DFT results

Calculations on trigonal GaAl$_{3}$N$_{2}$P$_{2}$ (P3m1, no. 156) (+3% (0001) biaxial strain) with PBEsol (remark: without LO-TO splitting) yield a top zone-centre optical mode of 675 cm^-1.

With PET-OMAD-S (machine-learned potential), we obtain for hexagonal Ca$_{2}$Zn$_{2}$SiAs (P-6m2, no. 187) (remark: without LO-TO splitting) a top zone-centre optical mode of 329 cm^-1.

With r²SCAN, we obtain for MgAgAs (P4/nmm) (remark: without LO-TO splitting) a top zone-centre optical mode of 239 cm^-1.

With HSE06, we obtain for full-Heusler MnNi$_{2}$Al (remark: without LO-TO splitting) a top zone-centre optical mode of 303 cm^-1.

With r²SCAN, we obtain for orthorhombic NH$_{4}$At (Imm2, no. 44) (-1% (001) biaxial strain) (remark: without LO-TO splitting) a top zone-centre optical mode of 3410 cm^-1.

With GFN1-xTB (tight binding), we obtain for orthorhombic SnSi$_{3}$CGe$_{3}$ (Pmm2, no. 25) (remark: without LO-TO splitting) a top zone-centre optical mode of 736 cm^-1.

Calculations on trigonal SrLaAg$_{2}$Ga$_{2}$ (P-3m1, no. 164) (-1.2% uniaxial deformation along [11-20]) with PET-OMAD-S (machine-learned potential) (remark: doubtful: it relaxed to a cell whose proportions differ from the given one's by over 8%; without LO-TO splitting) yield a top zone-centre optical mode of 166 cm^-1.

Calculations on CdN6 (C2) with r²SCAN (remark: without LO-TO splitting) yield a top zone-centre optical mode of 2187 cm^-1.

With PBEsol, we obtain for BaRhGa (P4/nmm) (remark: without LO-TO splitting) a top zone-centre optical mode of 228 cm^-1.

Calculations on tetragonal BSi$_{2}$P (I-42d, no. 122) (at 2 GPa) with PET-MAD-S 1.6 (machine-learned potential) (remark: without LO-TO splitting) yield a top zone-centre optical mode of 763 cm^-1.

With EAM (force field), we obtain for tetragonal Pt$_{2}$Cu$_{5}$Ni (I4/mmm, no. 139) (-1% (100) biaxial strain) (remark: without LO-TO splitting) a top zone-centre optical mode of 292 cm^-1.

Calculations on orthorhombic Pb$_{3}$C$_{2}$Ge (Imm2, no. 44) with MACE-MPA-0 (machine-learned potential) (remark: without LO-TO splitting) yield a top zone-centre optical mode of 401 cm^-1.

Calculations on tetragonal Zr$_{3}$CuZn$_{2}$ (P4/mmm, no. 123) with r²SCAN (remark: without LO-TO splitting) yield a top zone-centre optical mode of 191 cm^-1.

With vdW-DF3-opt1, we obtain for hexagonal InCl (P6$_{3}$/mmc, no. 194) (remark: without LO-TO splitting) a top zone-centre optical mode of 98 cm^-1.

With PBEsol, we obtain for tetragonal Ta$_{2}$PdSb$_{3}$ (P-4m2, no. 115) (remark: without LO-TO splitting) a top zone-centre optical mode of 205 cm^-1.

With PBEsol, we obtain for monoclinic Ta$_{2}$Li (P2$_{1}$/m, no. 11) (at 15 GPa) (remark: without LO-TO splitting) a top zone-centre optical mode of 526 cm^-1.

With rVV10, we obtain for rhombohedral Ga$_{2}$SeTe$_{2}$ (R-3m, no. 166) (constrained to the Sb$_{2}$SeTe$_{2}$ lattice) (remark: without LO-TO splitting) a top zone-centre optical mode of 157 cm^-1.

With HSE06, we obtain for tetragonal SrCu$_{2}$Te$_{2}$ (I4/mmm, no. 139) (+1.2% uniaxial deformation along [100]) (remark: without LO-TO splitting) a top zone-centre optical mode of 138 cm^-1.

Calculations on tetragonal SrMgSi (P4$_{2}$/mmc, no. 131) with PBEsol (remark: without LO-TO splitting) yield a top zone-centre optical mode of 262 cm^-1.

Calculations on In2Ga2As3Sb (P3m1) (+0.5% biaxial strain in the (0001) plane) with PBEsol (remark: without LO-TO splitting) yield a top zone-centre optical mode of 244 cm^-1.

Calculations on trigonal InSiTe$_{3}$ (P-31m, no. 162) (-2.4% uniaxial deformation along [1-100]) with rVV10 (remark: without LO-TO splitting) yield a top zone-centre optical mode of 455 cm^-1.

Calculations on Mg2GaSi (Amm2) (-0.75% uniaxial strain along [100]) with PBEsol (remark: without LO-TO splitting) yield a top zone-centre optical mode of 338 cm^-1.

With r2SCAN+rVV10, we obtain for orthorhombic TiMoSi$_{2}$ (Pmm2, no. 25) (remark: without LO-TO splitting) a top zone-centre optical mode of 441 cm^-1.

Calculations on tetragonal WPt$_{2}$Cu (P4/mmm, no. 123) (+1.5% equibiaxial strain in (100), other strain components zero) with r²SCAN (remark: without LO-TO splitting) yield a top zone-centre optical mode of 193 cm^-1.

Calculations on BaNb2O6 (Pbam) with N12 (remark: without LO-TO splitting) yield a top zone-centre optical mode of 837 cm^-1.

With PBEsol, we obtain for rhombohedral Mg$_{4}$ZnS$_{3}$Se$_{2}$ (R3m, no. 160) (-0.5% (0001) biaxial strain) (remark: without LO-TO splitting) a top zone-centre optical mode of 396 cm^-1.

Calculations on monoclinic Mg$_{3}$ZnSi$_{2}$O$_{8}$ (Cm, no. 8) with rigid-ion Morse (force field) (remark: without LO-TO splitting) yield a top zone-centre optical mode of 881 cm^-1.

With HSE06, we obtain for rhombohedral In$_{2}$Al$_{3}$As$_{3}$P$_{2}$ (R3m, no. 160) (remark: without LO-TO splitting) a top zone-centre optical mode of 453 cm^-1.

Calculations on tetragonal MgAgZn$_{2}$ (P4/mmm, no. 123) (constrained to the MgPdZn$_{2}$ lattice) with vdW-DF-cx (remark: without LO-TO splitting) yield a top zone-centre optical mode of 328 cm^-1.

Calculations on rhombohedral HgCuSTe (R3m, no. 160) with MACE-MPA-0 (machine-learned potential) (remark: without LO-TO splitting) yield a top zone-centre optical mode of 265 cm^-1.

Calculations on ordered In2S0.5Se0.5Te2 (Pm) (using the Sb4SSeTe4 cell parameters) with r2SCAN+D3(BJ) (remark: without LO-TO splitting) yield a top zone-centre optical mode of 252 cm^-1.

Calculations on monoclinic Na$_{4}$H$_{2}$ClBr (P2/m, no. 10) (at 6 GPa) with PBEsol (remark: without LO-TO splitting) yield a top zone-centre optical mode of 823 cm^-1.